Calculated properties

DFT (LDA) run on Pt2SeTe, sheet, two layers, turned 180°, Se over Te (remark: doubtful) finished: electron work function = 4.81 eV
DFT-PBEsol run on vanadium disulfide (VS2), 2D sheet, bilayer, 0° twist, S atop V finished: density of states within about 0.2 eV of the Fermi energy = 0.708 states/eV per atom, spin polarisation near the Fermi level = -16.02 %, highest spin magnetic moment among all atomic sites = 0.494 Bohr magnetons
MACE-MPA-0 (machine-learned potential) run on tetragonal Mg2TlInH6 [P4/mmm], superlattice with a 1 + 1 repeat finished: formation energy = 0.03 eV/atom
DFT (LDA) run on tetragonal CeYCu4Si2Ge2 [P4mm], superlattice with a 1 + 1 repeat finished: magnetic moment per atom = 0.04 μB/atom
GFN1-xTB (tight binding) run on CuAu-ordered Ga2PAs [P-4m2] finished: volume per atom = 23.2 Å³/atom
DFT-PBEsol run on rhombohedral GaInAsSb [R3m] finished: formation energy = -0.16 eV/atom
PET-OMat-S (machine-learned potential) run on tetragonal ScGaAlN3 [I4mm] finished: volume per atom = 10.0 Å³/atom
DFT (LDA) run on iron(II) bromide (FeBr2), 2D sheet, parallel-stacked bilayer, Br on top of Br finished: magnetic moment per atom = 1.33 μB/atom